Simulation summary

formula	system	method	nearest Al neighbor distance of the Ag solute [angstrom]	nearest Ru neighbor distance of the Ag solute [angstrom]	Ag solute charge from Bader analysis [e]	V_Vor(Ag solute) [Å3]
Ag substituting for Al at the Σ5 (310)[001] symmetric tilt grain boundary in RuAl with the CsCl structure	preferred segregation site, areal solute density 1/0.84 nm⁻²	r²SCAN	2.39	2.73	-0.52	16.2